cristobalite-like GeSe₂ (#122), Te_Se center / r2SCAN+rVV10 with HSE06 band edges / highest stable charge: 1 e / lowest stable charge: -2 e
ordered Ga₀.₂₅Al₀.₇₅P (#215), Hᵢ center, ordered phase of the alloy / DD-RSH-CAM (remark: a lower state may be missing; this method missed its lab check) / highest stable charge: 1 e / lowest stable charge: -1 e
luzonite-type Ga₀.₇₅Al₀.₂₅As, Ca_Ga center, ordered phase of the alloy / r2SCAN with HSE06 band edges (remark: this method missed its lab check) / highest stable charge: 0.00 e / lowest stable charge: -1 e
rhombohedral BaTiO₃, Na_Ti center / r2SCAN with HSE06 band edges / highest stable charge: 0.00 e / lowest stable charge: -3 e